First-principles data

formula	space group	case	functional	remark	result
Ge3Si	I-42d, #122	neutral Si_i, 64-atom cell, Ge-rich	PET-MAD-S 1.6 (machine-learned potential)	-	formation enthalpy 3.96 eV
SrPtIn	P-62m	(10-10) surface, 6.6 Å film	SOGGA	doubtful: it includes the strain energy of another functional's geometry	specific surface energy 0.89 J/m²
Mg2Cd3Se2Te3	Imm2, #44	neutral V_Te (next to 2 Cd and 2 Mg), 30-atom cell, from the pure elements	MS1	doubtful: it includes the strain energy of another functional's geometry	formation enthalpy 2.87 eV
AlNbCN	P3m1	-	LDA	-	DOS within ~0.2 eV of EF 0.666 states/eV per atom; avg. Fermi velocity vF 2.288 10⁵ m/s